formula & symmetry & system & method & result \\
\hline
triclinic SrAsP₂ & P1̄ & on the lattice of BaAsP2 & HSE06 & elastic Debye temperature 244.6 K \\
trigonal Sn₂TeSe₆ & P3̄1m & - & r²SCAN+D3(BJ) & lattice constant a 6.690 Å; lattice constant c 6.248 Å; density 5.751 g/cm³; mean distance to the nearest neighbour 2.728 Å \\